DFT results

Q: What does DFT-PBEsol give for Cl diffusion along the coincidence-site-lattice interface between Mo(110) and N-terminated WC-structured TaN(0001) (15:14 heterointerface supercell, azimuthal angle 0.4°, misfit strain of 1.4% and -0.7% accommodated in TaN) (remark: the same calculation in r2SCAN missed its lab check; an idealized interface)?
A: The ΔE$_{sub}$ of Cl relative to the most stable Cl state there is 0.00 eV, the excess energy of the Cl_Mo–V_Mo defect complex over the most favorable Cl state there is 1.12 eV and the Cl interstitial(cy) energy relative to the Cl ground-state configuration there is 1.05 eV.

Task: estimate the rev-vdW-DF2 result for Cl diffusion along the coincidence interface of Cu(111) with two sheets of 2H-MoS2 (19:12 heterointerface supercell, azimuthal angle 6.6°, misfit strain of -0.2% and -0.2% accommodated in MoS$_{2}$) (remark: the same calculation in r2SCAN missed its lab check; an idealized interface).
Answer: ΔE$_{sub}$ of Cl relative to the most stable Cl state there 0.04 eV and excess energy of the Cl_Cu–V_Cu defect complex over the most favorable Cl state there 0.00 eV